{"compound": "K2Ba5F12", "space_group": "R-3m", "system": "(0001) surface", "method": "r²SCAN+rVV10", "surface energy [J/m²]": 0.23}
{"compound": "SmMgCu (10-10)", "space_group": "P-62m, hexagonal", "method": "r²SCAN", "surface energy [J/m²]": 1.21}
{"compound": "TaNi2Ru (021)", "space_group": "Cmcm, orthorhombic", "system": "spin-restricted", "method": "PBEsol", "surface energy [J/m²]": 2.92}
{"compound": "Ti2MoTe2S4 (001)", "space_group": "P2_1/m, monoclinic", "method": "r²SCAN+rVV10", "surface energy [J/m²]": 0.18}
{"compound": "Sr6ZrO8", "space_group": "Fm-3m", "system": "(311) surface", "method": "r²SCAN", "remark": "may be polar", "surface energy [J/m²]": 1.19}
{"compound": "Zn2Ge3O8 (11-2)", "space_group": "Cc, monoclinic", "method": "r²SCAN", "remark": "may be polar", "surface energy [J/m²]": 1.22}
{"compound": "MgHf3O", "space_group": "Pm-3m", "system": "(100) surface", "method": "r²SCAN+rVV10", "surface energy [J/m²]": 1.74}
{"compound": "Cs2AgVS4 (001)", "space_group": "Fddd, orthorhombic", "method": "r²SCAN+rVV10", "surface energy [J/m²]": 0.18}
{"compound": "AgZn2AlTe4 (100)", "space_group": "P-42m, tetragonal", "method": "r²SCAN+rVV10", "remark": "may be polar", "surface energy [J/m²]": 0.59}
{"compound": "Pr2PdSn6 (010)", "space_group": "Cmmm, orthorhombic", "method": "r²SCAN", "surface energy [J/m²]": 0.84}
{"compound": "MgCdZnF6 (110)", "space_group": "P4_2nm, tetragonal", "method": "r²SCAN", "surface energy [J/m²]": 0.62}
{"compound": "MgFe2O4 (magnesium ferrite)", "space_group": "Imma, orthorhombic", "system": "(110) slab", "method": "r²SCAN", "surface energy [J/m²]": 1.37}